Simulation summary

Cd4SSe3 in Pmm2, neutral F interstitial, 32-atom cell by DFT-HSE06 -> calculated largest spacing between adjacent energy levels near the Fermi level 1.662 eV, calculated electronic gap between occupied and empty levels 0.000 eV
Mg6Si2N in Fm-3m by PET-OMat-S (machine-learned potential) -> formation energy from the elements -0.21 eV/atom